{"compound": "Cd2Ge2As3P", "space_group": "No. 5", "method": "GGA-PBEsol", "G_VRH [GPa]": 30.58, "Young's modulus (Voigt–Reuss–Hill average) [GPa]": 79.01, "maximum zone-centre phonon frequency ω_max of the modelled cell [1/cm]": 349.9, "ΔH_mix relative to CdGeP2 (I-42d) and CdGeAs2 (I-42d) [meV atom⁻¹]": 2.429, "Hill-averaged Poisson ratio": 0.292, "longitudinal sound velocity v_l (polycrystalline) [km s⁻¹]": 4.404}
{"compound": "MgCd3S2Se2", "space_group": "No. 160", "method": "MACE-MPA-0 (machine-learned potential)", "G_VRH [GPa]": 28.88, "Young's modulus (Voigt–Reuss–Hill average) [GPa]": 75.35, "single-crystal elastic constant C11 [GPa]": 103.2, "single-crystal elastic constant C12 [GPa]": 43.98, "single-crystal elastic constant C13 [GPa]": 44.56, "single-crystal elastic constant C33 [GPa]": 105.1}